| Formula | Space group | Case | Functional | Remark | Result |
|---|---|---|---|---|---|
| α-Ge | - | C–N defect pair (C_Ge–N_Ge), at the measured lattice, charge -2, spin 1/2, about C1 symmetry, nucleus: Ge with 3 Ge at 2.49 to 2.53 Å, with the most spin | HSE06 | probably depends on the cell's size; the isotropic part lacks core polarization | principal ⁷³Ge hyperfine value (smallest in size) -198 MHz; principal ⁷³Ge hyperfine value (middle in size) -199 MHz; principal ⁷³Ge hyperfine value (largest in size) -223 MHz |
| the gas-phase oxidative addition Mo(EtCp)2 + NH3 → MoH(EtCp)2(NH2) | - | - | transition-state theory with Eckart tunneling on ωB97M-V//ωB97X-D3(BJ) | this method missed its lab check on rates; needs a change of spin, so may be far slower; another path, which needs no crossing of spins, may set the rate; may be far slower at low pressure | log10 of the reaction probability per collision (100 °C, singlet path, high-pressure limit) -16.3; log10 of the reaction probability per collision (200 °C, singlet path, high-pressure limit) -14.2; log10 of the reaction probability per collision (300 °C, singlet path, high-pressure limit) -12.7; log10 of the reaction probability per collision (400 °C, singlet path, high-pressure limit) -11.6 |
| 4H-SiC:Se (P63mc, 1.56% of C sites, [Se] = 7.6×10²⁰ cm⁻³) | - | periodic array of neutral dopants, site beside 4 Si (hexagonal), at the undoped r2SCAN lattice, lowest competing form, site symmetry 3m | r2SCAN | not checked against measurements | energy relative to the preferred form with site symmetry m 0.21 eV; mean nearest-neighbor distance of Se 2.272 Å; shortest nearest-neighbor distance of Se 2.253 Å; longest nearest-neighbor distance of Se 2.278 Å; displacement of Se from the lattice site 0.04 Å |
| MoCl4 adsorbed on CO-precovered Mo(110) with 10.7 CO per nm² | - | in-plane cell area 1.12 nm² | r2SCAN+rVV10//rev-vdW-DF2 | the same calculation in rev-vdW-DF2 missed its lab check on clean surfaces; it may split as it lands; a ligand has nearly left the adsorbed molecule | adsorption energy (negative if bound) -1.03 eV |
| gaseous CoCp(SMe2) | - | name: (cyclopentadienyl)(dimethyl sulfide)cobalt | binary-encounter-Bethe (BEB) theory on G0W0 levels//ωB97X-D3(BJ) | not checked against measurements | total electron-impact ionization cross section at 50 eV 26.3 Å²; total electron-impact ionization cross section at 70 eV 27.8 Å²; total electron-impact ionization cross section at 100 eV 27.3 Å²; total electron-impact ionization cross section at 200 eV 22.3 Å²; total electron-impact ionization cross section at 500 eV 13.6 Å²; total electron-impact ionization cross section at 1000 eV 8.37 Å² |
| 3C-SiC | F-43m | migration of the Sn_Si–V_Si pair, path: the lowest for long-range travel, charge +1 | r2SCAN | not checked against measurements | migration barrier 7.22 eV; migration volume (positive if pressure raises the barrier) 12.7 Å³; slope of the migration barrier with tensile biaxial strain in the (001) plane (minimum over orientations) -430 meV/%; slope of the migration barrier with tensile biaxial strain in the (001) plane (maximum over orientations) 32 meV/%; slope of the migration barrier with tensile strain under uniaxial stress along [110] (minimum over orientations) -238 meV/%; slope of the migration barrier with tensile strain under uniaxial stress along [110] (maximum over orientations) 22 meV/% |
| wurtzite ZnO | P63mc | Mn on Zn's site, charge 0, spin 5/2, about C3v symmetry, nucleus: Mn with 4 O at 2.03 to 2.04 Å, part of the defect and with the most spin | r2SCAN on HSE06 geometries | - | net spin on the atom (in its Voronoi cell) 4.561 electrons |
| interstitial O near the interface of amorphous HfO2 on amorphous In3GaZn2O8 | - | 0.3 Å into the amorphous In3GaZn2O8 from interface 2, bonded to 1 Hf + 1 In + 1 O at charge 0, bonded to 2 Hf + 1 In at charge -2 | HSE06 | one site in one model | net spin moment (charge state 0) 0.00 μB; length of the O atom's shortest bond, to O (charge state 0) 1.440 Å; intrinsic atomic orbital (IAO) charge of the O atom (charge state 0) -0.43 e |
| amorphous gallium-zinc oxide (2:1 Ga:Zn) | - | O atom (bonded to 2 Ga and 1 Zn at 1.83 to 1.98 Å) (the lower in coupling of 2 such), sample 8, generated by quenching, no defect introduced | r2SCAN | such values missed their lab check; a learned potential made the glass; the sign means little, as η is near 1 | quadrupole coupling C_Q of ¹⁷O -5.65 MHz; field-gradient asymmetry η 0.90 |
| reaction in which ClO⁻ in water oxidizes the silicon–silicon bond of the Si model cluster SiH2F-SiH3 | - | 1 M etchant, +3 explicit H2O, multi-step oxidation | ωB97M-V/SMD//B3LYP-D4 | this method missed its lab check | Gibbs energy of the reactant complex relative to the separated reactants (25 °C) 35.1 kJ/mol; Gibbs energy of the intermediate relative to the separated reactants (adduct, 25 °C) -8.4 kJ/mol; Gibbs energy of the second transition state relative to the separated reactants (Si-O forms, Si-Si breaks and O-Cl breaks, 25 °C) 25.0 kJ/mol; Gibbs energy of the product complex relative to the separated reactants (25 °C) -490.7 kJ/mol |
| zinc-blende GaAs | F-43m | Ir on Ga's site, net spin 2 μB at charge 0 and 3 μB at charge -1 | DD-r2SCAN | the spin is unsure; such values missed their lab check | emission width at 0 K (electron capture at charge 0) 0.11 eV |
| c-Si | - | Zn–Ni defect pair (Zn_Si–Ni_i), charge -1, spin 1/2, about Cs symmetry, nucleus: Si with 4 Si at 2.33 to 2.36 Å, 4.52 Å from the atom with the most spin, mean of 2 alike | DD-PBE0 on HSE06 geometries | the isotropic part lacks core polarization | isotropic ²⁹Si hyperfine coupling a -25.4 MHz; axial ²⁹Si hyperfine coupling b (A∥ = a + 2b) -3.70 MHz |
| P on Si's site with added H near the interface of pseudomorphic Si0.5Ge0.5 on Si(001) | - | 3.4 Å from interface 1 on the Si side | HISS | one site in one model; one charge is only metastable; the passivant doesn't stay bonded at the defect; its depth differs with its charge; the same calculation in HSE06 missed its lab check | transition level above valence band of Si0.5Ge0.5 (+1/0) -0.08 eV |
| gaseous AlCl2(hfac) | - | name: dichloro(hexafluoroacetylacetonato)aluminium | binary-encounter-Bethe (BEB) theory on G0W0 levels//ωB97X-D3(BJ) | not checked against measurements | electron-impact ionization rate coefficient (Maxwellian electrons, kT = 2 eV) 2.4e-16 m³/s; electron-impact ionization rate coefficient (Maxwellian electrons, kT = 3 eV) 2.6e-15 m³/s; electron-impact ionization rate coefficient (Maxwellian electrons, kT = 5 eV) 2.1e-14 m³/s; electron-impact ionization rate coefficient (Maxwellian electrons, kT = 10 eV) 1.4e-13 m³/s |
| (0001) face of beta-Si3N4 carrying 6.0 NH2 sites and 6.0 NH sites per nm² | - | band of the rock of NH2 bonded to Si (2 modes per cell) at the reacting site after the step N-H* + SiPh(OMe)3 → N-SiPh(OMe)2* + MeOH, in-plane cell area of 1.5 nm² | PBEsol | such values missed their lab check in r2SCAN+rVV10; the product may have lower forms | harmonic wavenumber (intensity-weighted mean) 903 cm-1 |
| reaction N2H4* → 2 NH2* on Ir(211) precovered with 1.6 hfac per nm² | - | 1.82 nm² cell, hfac: hexafluoroacetylacetonate | optB88-vdW//rev-vdW-DF2 | not checked against measurements | reaction energy (each species adsorbed separately) -1.95 eV |
| PdSi | Pnma | MnP-type phase, lattice parameters b < a < c, shear deformation in the (001)[010] system with relaxation of the other stresses | r2SCAN | the structure may change to another form before the highest stress; past the first instability in r2SCAN | distance between the Pd-Pd neighbours that the load stretches most (at 31.5% shear strain) 3.579 Å |
| isolated Cu adatom at the A step of stepped Os(0001) (square microfacet) | - | - | r2SCAN+rVV10 | this method missed its lab check on barriers | hopping barrier on the upper terrace 0.164 eV; hopping barrier along the step's foot 0.674 eV; barrier for descending the step by a hop, from its upper edge 0.277 eV; Ehrlich-Schwoebel barrier by a hop (descent saddle less terrace saddle) 0.104 eV |
| reaction Al(N(CH3)2)3* → Al(N(CH3)2)2* + N(CH3)2* on Al-terminated RuAl(100) precovered with 3.1 N(CH3)2 per nm² | - | in-plane cell area 1.61 nm² | r2SCAN+rVV10//rev-vdW-DF2 | the same calculation in rev-vdW-DF2 missed its lab check on clean surfaces' barriers; the layer rearranges into a higher form than its reference, and a lower one may exist; the search may have missed a lower arrangement of the layer; any barrier to entering the layer is left out | energy of the transition state relative to the gas-phase reactant -1.65 eV |
| VSi2 | P6222 | He bound to the V vacancy, 10 Si and 4 V around He, counting the energy to form the vacancy, He dissolved from its own gas, removed V placed in a pure V reservoir | RPBE on rescaled r2SCAN geometries | not checked against measurements | solution energy (without zero-point energy) 4.54 eV; solution energy (with zero-point energy from r2SCAN) 4.65 eV |
| Al3Ta | I4/mmm | D0₂₂, compression along [110] with every stress except the axial one relaxed | r2SCAN | past the first instability in r2SCAN | strain energy (at 14% compressive strain) 482.4 meV/atom; strain energy (at 16% compressive strain) 673.8 meV/atom; strain energy (at 18% compressive strain) 912.6 meV/atom; strain energy (at 20% compressive strain) 1206.7 meV/atom; strain energy (at 22% compressive strain) 1565.3 meV/atom; strain energy (at 24% compressive strain) 1998.4 meV/atom |
| amorphous In-Ga-Zn oxide (In:Ga:Zn = 2:3:1) | - | Ga atom (bonded to 4 O; to 5 O without the defect; 3.93 Å from the defect) at interstitial H (charge -1; as a hydroxyl; nearest metals In at 2.6 Å, In at 2.7 Å, In at 2.7 Å, In at 2.8 Å and In at 2.9 Å) | HSE06 on r2SCAN geometries | such values missed their lab check; a learned potential made the glass; it may ionize in a larger cell; metals trap two of the electrons, and in HSE06 such forms are almost never as stable as charge +1; includes a lasting rearrangement of the glass | quadrupole coupling C_Q of ⁷¹Ga 26.5 MHz |
| Co(acac)2 adsorbed on Si-terminated CoSi2(111) precovered with 4.7 I per nm² | - | 1.49 nm² cell, acac: acetylacetonate | r2SCAN+rVV10//rev-vdW-DF2 | the same calculation in rev-vdW-DF2 missed its lab check on clean surfaces; may be bound too weakly, as this method favours another spin | adsorption energy (negative if bound) -0.82 eV |
| gas-phase dissociative electron attachment e⁻ + NbCl5(SMe2) → NbCl4(SMe2) + Cl⁻ | - | - | r2SCAN-D4//ωB97X-D3(BJ) | not checked against measurements | thermochemical threshold energy at 0 K -0.48 eV |
| a-InGaZnO (In:Ga:Zn = 2:1:3) | - | O atom (bonded to 2 In and 2 Zn; 2.52 Å from the defect) at an O vacancy holding one H (charge +1; as H on metal; the missing O was bonded to 4 In; nearest metals In at 2.1 Å, In at 2.2 Å, In at 2.4 Å, In at 2.7 Å and Zn at 3.0 Å) | HSE06 on r2SCAN geometries | such values missed their lab check; a learned potential made the glass | quadrupole coupling C_Q of ¹⁷O -1.81 MHz |
| HF-adsorbed rutile GeO2(110) (surface density 8.4 HF nm⁻², no preadsorbed species) | - | surface area of 1.07 nm² per cell | r2SCAN+rVV10 | sensitive to the slab's thickness | shift of the vacuum level from the unmodified surface (against the potential deep in the slab) -0.03 eV |
| an antiparallel bilayer of CdI2 in AbC AcB stacking | - | sites lettered from the bottom, anions in capitals | optB86b-vdW | not checked against measurements | valence band maximum relative to the vacuum above -6.353 eV; conduction band minimum relative to the vacuum above -4.115 eV |
| single titanium adatom at the B-type step edge, with its triangular microfacet, on palladium (111) | - | - | transition-state theory on RPBE with PBEsol's prefactor | the same calculation in r2SCAN+rVV10 missed its lab check on barriers; the adatom is metastable, as it's lower once it enters or rearranges the surface; the slab's magnetism may be an artefact | rate per path of descending the step by a hop (25 °C) 1.6e-06 s⁻¹; rate per path of descending the step by a hop (100 °C) 0.0077 s⁻¹; rate per path of descending the step by a hop (250 °C) 120 s⁻¹; rate per path of descending the step by a hop (400 °C) 26000 s⁻¹ |
| thermal ALD of Ni on Ni(111) from Ni(Me-amd)2, then H2O | - | doses: 10 Pa for 2 s then 100 Pa for 10 s, with 5 s purges, Me-amd: N,N'-dimethylacetamidinate | a mean-field microkinetic model on rev-vdW-DF2 (worse than guessing on published processes) | this model missed its lab check; may miss an oxide, with no Hubbard U; the model has no sink for the precursor's carbon, so any that stays limits growth; no sign that the precursor is stable; rests on which adsorbates are assumed to crowd each other; the precursor may go on decomposing, so the real window may end far lower; the film may be impure | highest temperature of the ALD window (scanned from 50 to 400 °C) 400 °C |
| non-crystalline Ga2O3 | - | Ga atom (bonded to 4 O; 3.45 Å from the defect) at an O vacancy with one H 3.0 Å away (charge -1; as H on metal; the missing O was bonded to 3 Ga; the metals nearest to the vacant site are Ga at 1.5 Å, Ga at 1.8 Å, Ga at 2.3 Å, Ga at 3.2 Å and Ga at 3.5 Å) | r2SCAN | not checked against measurements; a learned potential made the glass; metals trap two of the electrons; without the cell's charged background, about 0.2 eV higher per unit of positive charge; with the core hole its sign may differ | initial-state Ga 1s binding-energy shift (relative to its element's mean in the defect-free film) -0.62 eV; initial-state Ga 1s binding-energy shift (relative to the same atom without the defect) -0.03 eV |
| NiSi2 | Fm-3m | Cu migration by the vacancy mechanism, on Ni's site, paired with a vacancy of Ni | r2SCAN | - | Bader charge of Cu (in the lowest state) -0.58 e; magnetic moment of Cu (in the lowest state) 0 μB; relaxation volume (in the lowest state) -0.9 Å³; shortest Cu-Si distance (in the lowest state) 2.37 Å |
| Si4O5N2/Si(001) | - | N atom (bonded to 2 Si at 1.61 Å with an angle of 157°; 3.7 Å from the defect's centre; 1.7 Å into the amorphous Si4O5N2 from the interface) at an N vacancy (charge -1; 1.6 Å into the amorphous Si4O5N2 from the interface) in a stack | HSE06 ΔSCF | atoms' shifts narrowly missed their lab check; one small model of the interface | core-level N 1s binding-energy shift (relative to the same atom without the defect) -3.45 eV |